Computed values

Formula	Symmetry	Method	Density of states within about 0.2 eV of the Fermi level [states/eV per atom]
Al₅Cu₂NiAg₂	Cm	PBEsol	0.231